compound, symmetry, case, method, remark, result
HfVSe₄, -, "freestanding sheet, +1% uniaxial strain along the shortest lattice vector", DFT (PBE), -, mean density of states in a window of roughly ±0.2 eV centred on E_F 0.442 states/eV per atom; spin polarization around the Fermi energy 77.04 %; largest atomic spin magnetic moment 1.208 μ_B
B20 NiSi, P213, -, DFT (PBE), -, mean density of states in a window of roughly ±0.2 eV centred on E_F 0.333 states/eV per atom
ordered Zr₀.₄Ti₀.₆N, R3̄m, "biaxial ε_∥ = +1.5%, (0001) plane", DFT (PBEsol), -, mean density of states in a window of roughly ±0.2 eV centred on E_F 0.390 states/eV per atom; elastic strain energy 6.497 meV/atom; avg. in-plane stress (+ = tension) 6.841 GPa
WMo4C5, Amm2, -, DFT (PBEsol), -, mean density of states in a window of roughly ±0.2 eV centred on E_F 0.204 states/eV per atom
MoRe, Cmm2, -, DFT (PBEsol), -, mean density of states in a window of roughly ±0.2 eV centred on E_F 0.928 states/eV per atom
GaSb, -, "freestanding sheet, fixed AlSb cell", DFT-LDA, doubtful, mean density of states in a window of roughly ±0.2 eV centred on E_F 0.392 states/eV per atom
Ti₂CGe, P6₃/mmc, fixed Ti₂CSn cell, r2SCAN meta-GGA, -, mean density of states in a window of roughly ±0.2 eV centred on E_F 0.474 states/eV per atom
TiW3, P2/m, -0.75% uniaxial strain along [001], DFT-LDA, -, mean density of states in a window of roughly ±0.2 eV centred on E_F 0.832 states/eV per atom; elastic strain energy 0.750 meV/atom; uniaxial stress σ (positive in tension) -2.057 GPa
TaPtS₄, -, freestanding sheet, DFT (PBE), -, mean density of states in a window of roughly ±0.2 eV centred on E_F 0.552 states/eV per atom
beta-MoGe2, I4/mmm, +0.5% biaxial strain in the (001) plane, DFT-LDA, -, mean density of states in a window of roughly ±0.2 eV centred on E_F 0.273 states/eV per atom; average v_F 3.867 10⁵ m/s
RuCu, P6̄m2, -, DFT (PBEsol), -, "mean density of states in a window of roughly ±0.2 eV centred on E_F 1.239 states/eV per atom; average v_F 3.661 10⁵ m/s; orientationally averaged unscreened plasma frequency 7.321 eV; ħω_p,ab 7.926 eV; Drude plasma frequency for light polarized along c 5.931 eV; orientation-averaged ρλ product 4.615 10⁻¹⁶ Ω m²"
RuIr, P6̄m2, "biaxial ε_∥ = -3%, (0001) plane", DFT (PBE), -, mean density of states in a window of roughly ±0.2 eV centred on E_F 0.922 states/eV per atom; average v_F 5.770 10⁵ m/s; elastic strain energy 63.85 meV/atom; avg. in-plane stress (+ = tension) -25.88 GPa
In2PSb, R3m, -, vdW-DF-cx, -, mean density of states in a window of roughly ±0.2 eV centred on E_F 0.049 states/eV per atom
GeZrN₂, P6̄m2, -, DFT (PBEsol), doubtful, mean density of states in a window of roughly ±0.2 eV centred on E_F 0.277 states/eV per atom; average v_F 2.576 10⁵ m/s
NbMoS₂Se₂, P6̄m2, +3% biaxial (0001) strain at constant perpendicular cell length, PBE+D3(BJ), -, mean density of states in a window of roughly ±0.2 eV centred on E_F 0.519 states/eV per atom; elastic strain energy 23.72 meV/atom; avg. in-plane stress (+ = tension) 6.331 GPa
AlB2-type LuB₂, P6/mmm, -1.5% biaxial (0001) strain at constant perpendicular cell length, DFT-LDA, -, mean density of states in a window of roughly ±0.2 eV centred on E_F 0.302 states/eV per atom; average v_F 6.782 10⁵ m/s